According to r²SCAN+rVV10, the reaction P-O + HBr → P-Br + H-O of one molecule with one P-O bond in glassy phosphosilicate network of composition Si$_{32}$P$_4$O$_{74}$ with 0.125 P atoms per Si (in the reaction product of one representative 1.56 Å bond between the attacked P, bound to 4 O, and the leaving O, bridging 1 P and 1 Si at 127°) (remark: the glass is a bond-switching model) has a leaving-group distance d(P–O_lg) at the attacked P of 3.13 Å, an internuclear distance r between the attacked phosphorus and the bromine of the attacking molecule of 2.19 Å, a distance between the Br of the molecule and the transferred H of 5.41 Å and an O(leaving)–H(transferred) distance of 0.97 Å.